Task: estimate the DFT-r2SCAN result for a neutral missing Zr atom in Zr2PtGe2 (zirconium platinum germanide) (#127) (simulation box of 30 atoms).
Answer: average outward relaxation of the first-neighbor shell around the defect -0.027 angstrom and largest displacement magnitude among host-lattice atoms 0.250 angstrom

Task: estimate the DFT-PBEsol result for Pb replacing W in D019 WIr3 (#194) (1 of 6 replaced).
Answer: electronic DOS in a window of about ±0.4 eV centered on the Fermi energy 0.488 states/eV per atom

Task: estimate the SevenNet-0 (machine-learned potential) result for a NpOSe(100) slab (#129) (7.6 Å thick film).
Answer: surface energy γ 0.93 J/m^2

Q: What does PET-OMAD-S (machine-learned potential) give for the (110) surface of YScRhPt (P4mm) (7.0 Å film)?
A: The surface energy γ is 1.26 J/m^2.

Q: What does PET-OMat-S+D3(BJ) (machine-learned potential) give for Rb6Na2Au4Bi3Sb (#8)?
A: The ΔH_f is -0.35 eV per atom.

Q: What does rVV10 give for Sn replacing Ga (site 2 of 3) in Ga5AlSb6 (gallium aluminum antimonide) (#25) (1 of 10 replaced)?
A: The computed electronic gap between occupied and empty levels is 0.000 eV.

Task: estimate the DFT-HSE06 result for ordered NaMo0.5W0.5In2F6 (#139) (remark: doubtful: a missing or small moment may come from starting with too little spin, or none).
Answer: largest on-site spin moment 2.573 μB

Task: estimate the optB88-vdW result for Lu replacing Y in zircon-type yttrium orthovanadate (1 of 6 replaced) (remark: doubtful: it includes the strain energy of another functional's geometry).
Answer: substitution energy 0.40 eV

Q: What does MACE-MPA-0 (machine-learned potential) give for a neutral Hf-on-Ge antisite in HfGeO4 (Cmmm) (24-atom cell, from the pure elements)?
A: The defect formation energy is -5.64 eV.

Task: estimate the DFT-r2SCAN result for Co4CuNi3P4 (cobalt copper nickel phosphide) (#121).
Answer: mass per unit volume 7.676 g cm⁻³, average nearest-neighbor distance ⟨d_NN⟩ 2.157 angstrom, cell length a 4.748 angstrom, lattice parameter c 11.50 angstrom, mean nearest-neighbour (NN) distance of nickel for a coordination number of 8 2.319 angstrom and mean nearest-neighbour (NN) distance of copper for a coordination number of 8 2.350 angstrom

Q: What does RS-DDH give for Rb substituting for Ba in Ba3NiO4 (R-3c) (1 in 12) (remark: doubtful)?
A: The computed largest gap near E_F is 1.797 eV.

Task: estimate the AM05 result for spinel cadmium indate (#227).
Answer: computed largest gap near E_F 1.035 eV and computed electronic gap between occupied and empty levels 1.035 eV

Task: estimate the HISS result for Ti replacing Nb in KSrNb2O6F (#71) (1 of 8 replaced) (remark: doubtful).
Answer: total magnetization of the cell 0.500 μB and largest on-site spin moment 0.201 μB

Q: What does optPBE-vdW give for a neutral Co interstitial in MoCo3Si5 (I-4m2) (36-atom cell)?
A: The electronic DOS in a window of about ±0.4 eV centered on the Fermi energy is 0.272 states/eV per atom.

Q: What does DFT (LDA) give for a ZnSeF(100) slab (#5) (17.0 Å thick film) (remark: doubtful: it includes the strain energy of another functional's geometry)?
A: The surface energy γ is 0.38 J/m^2.

Q: What does PET-OMat-S (machine-learned potential) give for Mg6STe5 (#12)?
A: The Debye temperature Θ_D from the average sound velocity is 304.6 K.

Q: What does HISS give for the (10-10) surface of Sc6FeSe2 (P-62m) (19.0 Å film)?
A: The E_vac − E_F is 3.02 eV.

Q: What does rVV10 give for Hg substituting for Al (site 4 of 4) in GaAl7As8 (Amm2) (1 in 21) (remark: doubtful: it includes the strain energy of another functional's geometry)?
A: The substitution energy is 2.10 eV.

Task: estimate the DFT-HSE06 result for the (010) surface of TaNi4Ga (C2/m) (3.9 Å film) (remark: doubtful: it includes the strain energy of another functional's geometry).
Answer: surface energy γ 2.47 J/m^2

Task: estimate the r2SCAN+rVV10 result for Cl substituting for O (next to 1 Mg and 2 Ni) in Mg2Ni3O8 (C2/m) (1 in 16).
Answer: total magnetization of the cell 1 μB and largest on-site spin moment 0.442 μB

Task: estimate the DFT-PBEsol result for neutral Sn on the Pd site in Pd-Ag-Cu-Sn compound PdAgCu4Sn2 (#6) (32-atom simulation cell, with respect to the elemental phases).
Answer: defect formation energy 2.01 eV

Q: What does DFT (LDA) give for Y2NiIn (P4/mmm)?
A: The electronic DOS in a window of about ±0.2 eV centered on the Fermi energy is 0.645 states/eV per atom.

Task: estimate the r2SCAN+D3(BJ) result for Co replacing Ga in hexagonal gallium telluride (1 of 16 replaced).
Answer: cell length a 4.081 angstrom, lattice parameter c 16.70 angstrom, ⟨d_NN⟩ (dopant site, 4-fold coordination) 2.496 angstrom and relative change in volume per atom -1.165 %

Task: estimate the DFT-HSE06 result for Mn replacing Fe in Zr-Fe compound Zr3Fe (#123) (1 of 8 replaced).
Answer: electronic DOS in a window of about ±0.4 eV centered on the Fermi energy 0.802 states/eV per atom

Q: What does DFT-HSE06 give for a neutral missing Sn atom (site 1 of 3) in ordered Sn0.1875Si0.3125Ge0.5 (#160) (simulation box of 48 atoms)?
A: The electronic DOS in a window of about ±0.4 eV centered on the Fermi energy is 0.121 states/eV per atom.

Q: What does DFT-PBEsol give for BaGaAlSe4 (barium gallium aluminum selenide) (#125)?
A: The G_H is 16.67 GPa, the Young's modulus (Voigt–Reuss–Hill average) is 42.29 GPa, the single-crystal elastic constant C11 is 49.89 GPa, the single-crystal elastic constant C12 is 16.95 GPa, the single-crystal elastic constant C13 is 16.59 GPa and the single-crystal elastic constant C33 is 79.09 GPa.

Q: What does DFT-PBEsol give for Co replacing Fe in K2FeC4O4 (#70) (1 of 4 replaced)?
A: The total magnetization of the cell is 1 μB and the largest on-site spin moment is 0.228 μB.

Q: What does DFT-r2SCAN give for neutral Mg on the Ta site (site 2 of 2) in MgZrTa2O8 (magnesium zirconium tantalum oxide) (#3) (24-atom simulation cell, with respect to the elemental phases) (remark: doubtful)?
A: The defect formation energy is 8.97 eV.

Task: estimate the DFT-r2SCAN result for a neutral missing Ag atom in Ag2CrGaO4 (silver chromium gallium oxide) (#12) (simulation box of 32 atoms) (remark: doubtful).
Answer: total magnetization of the cell 0.338 μB and largest on-site spin moment 2.495 μB

Q: What does DFT-r2SCAN give for V5Au (Cmmm)?
A: The electronic DOS in a window of about ±0.2 eV centered on the Fermi energy is 0.870 states/eV per atom.

Q: What does PET-MAD-S 1.6+D3(BJ) (machine-learned potential) give for bromine monochloride (BrCl) (#63)?
A: The G_H is 8.26 GPa, the Young's modulus (Voigt–Reuss–Hill average) is 19.98 GPa and the ν_VRH is 0.210.

Q: What does DFT-PBEsol give for V2Fe3S4 (Cm)?
A: The net magnetization is 0.40 μB per atom.